DFT results

Hf5Ge3(10-10) [P63/mcm] grown on InGaSb2(100) [P-4m2] [zincblende (110)]
functional: r2SCAN+rVV10
shortest distance across: 2.86 Å
interface dipole: -0.503 eV

Pt(111) [Fm-3m] grown on Li2Se(111) [Fm-3m]
functional: r2SCAN+rVV10
shortest distance across: 2.46 Å
interface dipole: 3.07 eV

SmRh(100) [Pm-3m] grown on Li3Sb(100) [Fm-3m]
functional: r2SCAN+rVV10
shortest distance across: 2.42 Å
interface dipole: 1.91 eV

CdS(110) [F-43m] grown on Ge(100) [Fd-3m], fit 2
functional: r2SCAN+rVV10
shortest distance across: 2.29 Å
interface dipole: 0.155 eV

Co2FeAl(110) [Fm-3m] grown on YScO3(001) [Pnma]
functional: r2SCAN+rVV10
shortest distance across: 1.93 Å
interface dipole: 1.37 eV

Pd(111) [Fm-3m] grown on CaO(100) [Fm-3m]
functional: r2SCAN+rVV10
shortest distance across: 2.27 Å
interface dipole: 2.48 eV

NdSb(100) [Fm-3m] grown on CdO(100) [Fm-3m], fit 2
functional: r2SCAN+rVV10
shortest distance across: 2.37 Å
interface dipole: 0.294 eV

IrGe(001) [Pnma] grown on GaP(100) [F-43m]
functional: r2SCAN+rVV10
shortest distance across: 2.25 Å

La(0001) [P63/mmc] grown on Al2O3(0001) [R-3c]
functional: r2SCAN+rVV10
shortest distance across: 2.52 Å
interface dipole: 0.486 eV

P4/nmm HfSiS(001) on Fm-3m Na2S(110)
functional: r2SCAN+rVV10
shortest distance across: 2.88 Å
interface dipole: 0.535 eV

P4/mbm Mo3B2(100) on Imma MgB7(010)
functional: r2SCAN+rVV10
shortest distance across: 1.89 Å
interface dipole: 1.34 eV

Im-3m W(110) on R-3c Al2O3(0001), fit 3
functional: r2SCAN+rVV10
shortest distance across: 2.48 Å
interface dipole: 0.882 eV

TiSb2(110) [I4/mcm] grown on BAs(110) [F-43m]
functional: r2SCAN+rVV10
shortest distance across: 2.20 Å
interface dipole: -0.383 eV

ZrTe2(0001) [P-3m1] grown on Al2O3(0001) [R-3c]
functional: r2SCAN+rVV10
shortest distance across: 3.09 Å
interface dipole: -0.528 eV

C2/m TaAs2(100) on Cmc21 Y3GaO6(110)
functional: r2SCAN+rVV10
shortest distance across: 1.93 Å
interface dipole: 1.61 eV

Cu3Al(001) [Pmmn] grown on MgBr2(0001) [P-3m1], fit 2
functional: r2SCAN+rVV10
shortest distance across: 3.21 Å
interface dipole: 0.593 eV

NaBr(100) [Fm-3m] grown on Cu3NbSe4(100) [P-43m]
functional: r2SCAN+rVV10
shortest distance across: 2.56 Å

BaF2(110) [Fm-3m] grown on SiO2(01-11) [P3221]
functional: r2SCAN+rVV10
shortest distance across: 1.59 Å

BP(110) [F-43m] grown on SrSi6N8(110) [Imm2]
functional: r2SCAN+rVV10
shortest distance across: 1.49 Å

NiGe(001) [Pnma] grown on ZrO2(110) [Fm-3m]
functional: r2SCAN+rVV10
shortest distance across: 1.89 Å
interface dipole: 1.82 eV

NdMg2(110) [Fd-3m] grown on ZnS(110) [F-43m]
functional: r2SCAN+rVV10
shortest distance across: 2.46 Å
interface dipole: -1.31 eV

Tl(10-10) [P63/mmc] grown on CdCl2(0001) [R-3m], fit 2
functional: r2SCAN+rVV10
shortest distance across: 3.55 Å
interface dipole: -0.393 eV

I4/mcm Cr5B3(101) on Immm Na2PtO2(010)
functional: r2SCAN+rVV10
shortest distance across: 1.36 Å
interface dipole: 2.02 eV

Fddd TiGe2(010) on Fm-3m SrS(100)
functional: r2SCAN+rVV10
shortest distance across: 2.57 Å
interface dipole: 1.90 eV